Computed values

Calculations on the etch step (*O)SiF3 + HBr(g) → *OH + SiBrF3(g) (HBr breaking the last Si-O back bond; once the site has reacted with 2 HF) on a-SiO2 surface with OH coverage of 4.1 nm⁻² (surface Si with pre-reaction bonds to F of 1.56, 1.57 and 1.57 Å and to O of 1.60 Å, of which the 1.60 Å one breaks, lateral cell area 1.45 nm²) with RPBE//r2SCAN+rVV10 (remark: r2SCAN+rVV10 missed its lab check on barriers; a lower path may exist; one patch of a glass that a learned potential made; one site of one small amorphous model; the surface is metastable, as it has a lower form) yield a ΔE‡ relative to the adsorbed reactants of 1.22 eV, a ΔETS vs. isolated reactants of 1.22 eV and a reverse activation barrier with respect to the adsorbed final state of 1.04 eV.

Calculations on the etch step (*Ge)(*Si)SiCl2 + Cl(g) → (*Si)SiCl3 + *Ge• (Cl• breaking the Si-Ge back bond, from the Si side; once the site has reacted with 1 Cl2; Ge in place of one of the site's Si neighbours) on mono-Cl-terminated Si(100)-(2×1) (one Cl bonded to each dimer atom) (in-plane supercell area: 1.18 nm2) with HSE06-D3(BJ)//r2SCAN+rVV10 (remark: this method missed its lab check on barriers; includes the strain of a crowded layer; semilocal DFT tends to lower or remove radicals' barriers) yield an intrinsic barrier from the adsorbed state of 0.13 eV and a reverse barrier of 2.38 eV.